First-principles data

Formula; Case; Functional; Remark; Result
MFM capacitor at V = 0 (film: Pca21 Hf0.5Zr0.5O2 (001), both electrodes: TiN (111) with Ti termination); 8 cation layers, ordered alloy, rock-salt TiN strained to match the film, abrupt interfaces, single domain, polarization referenced to cubic fluorite; RPBE on r2SCAN+rVV10 geometries; "the same calculation in HSE06 missed its lab check; the film became distorted at an interface"; electron barrier (interface that the polarization points toward) 0.32 eV
zero-bias MIM junction of FE HfO2(001) (Pca2_1) with Mo(110) on both sides; monodomain film of 10 cation layers, body-centered cubic molybdenum strained to match it, abrupt interfaces, cubic fluorite as the nonpolar reference; RPBE on r2SCAN+rVV10 geometries; the same calculation in HSE06 missed its lab check; "electron barrier (interface that the polarization points away from) 1.78 eV; electron barrier (interface that the polarization points toward) 2.20 eV; hole barrier (interface that the polarization points away from) 2.79 eV; hole barrier (interface that the polarization points toward) 2.37 eV"
wurtzite Al0.67Sc0.33N(0001) grown on W(110) and capped with Al(111), under short-circuit conditions; 8 cation planes thick, ordered alloy with zigzag chains of the rarer cation, bcc W and fcc Al strained to fit the film, abrupt single-domain model, polarized away from the top interface; r2SCAN+rVV10; "the same calculation in HSE06 missed its lab check; an electrode reconstructed"; "electron barrier (interface that the polarization points away from) 1.00 eV; electron barrier (interface that the polarization points toward) 1.49 eV; hole barrier (interface that the polarization points away from) 2.41 eV; hole barrier (interface that the polarization points toward) 1.92 eV"
zero-bias MIM junction of FE HfO2(111) (Pca2_1) with Ru(0001) on both sides; 6 cation planes thick, hcp Ru strained to fit the film, abrupt single-domain model, polarization counted from cubic fluorite, with 1/2 H added for each outermost cation at its top interface, polarized away from the top interface; RPBE on r2SCAN+rVV10 geometries; the same calculation in HSE06 missed its lab check; "electron barrier (interface that the polarization points away from) 2.10 eV; electron barrier (interface that the polarization points toward) 2.16 eV; hole barrier (interface that the polarization points away from) 2.44 eV; hole barrier (interface that the polarization points toward) 2.38 eV"